Computed values

formula & symmetry & case & method & remark & E_surf [J/m²] \\
\hline
Ba8Ga8O19 (barium gallium oxide) & C2/m & (13-1) slab & r2SCAN & - & 0.74 \\
Ba2LaRuO6 (barium lanthanum ruthenium oxide) & C2/m & (100) slab & r2SCAN & - & 0.94 \\
Fe3NiAs4 & Pm & (011) surface & r2SCAN+rVV10 & - & 1.22 \\
Nb6Zn7 & R-3m & (10-14) surface & r2SCAN & - & 2.26 \\
β-molybdenum disilicide(11-21) & P6_222 & - & r2SCAN & - & 2.08 \\
LiNbO3-type zinc metagermanate(01-15) & - & - & r2SCAN & may be polar & 1.55 \\
intermetallic CaPd2Cu3(20-21) & P6/mmm & - & r2SCAN & - & 1.39 \\
CuGeSiP3(100) & Cm & - & r2SCAN+rVV10 & - & 1.15 \\
BaSrInNbO6(100) & F-43m & - & r2SCAN & - & 1.14 \\
intermetallic Ti3Mn2Rh(11-22) & P-3m1 & - & r2SCAN & - & 2.27 \\
Ruddlesden–Popper SrNd2Al2O7(001) & - & - & r2SCAN & - & 1.26 \\
La2MoO6 (lanthanum molybdenum oxide) & I4_1/acd & (116) slab & r2SCAN & - & 0.59 \\
YSb3Te6 & R3m & (0001) surface & r2SCAN+rVV10 & - & 0.18 \\
intermetallic TaNi5Zn2(001) & I4/mmm & no spin & r2SCAN & - & 1.99 \\
alpha-strontium metatantalate(201) & - & - & r2SCAN+rVV10 & - & 1.16 \\
cubic Cs2NaSbCl6(100) & - & - & r2SCAN+rVV10 & - & 0.24 \\